cubic boron nitride / PBE+D3(BJ) / hole mass (harmonic mean over directions) 0.522 m_e
hexagonal diamond Si (P63/mmc), at 8 GPa / rSCAN / hole mass (harmonic mean over directions) 0.258 m_e [measured: Si (phase not stated) at ambient pressure: hole mass 0.16 m_e (lowest hole mass)]
rhombohedral germanium monotelluride, +1.6% biaxial strain in the (0001) plane / DFT (PBEsol) (remark: doubtful) / hole mass (harmonic mean over directions) 0.072 m_e [measured: GeTe (R3m): hole mass 0.3 m_e (2e+20 carriers per cm³, density-of-states)]
ordered Mg₀.₅Zn₀.₅O (P6̄m2, No. 187), -1% biaxial strain in the (0001) plane / DFT (PBE) / hole mass (harmonic mean over directions) 0.995 m_e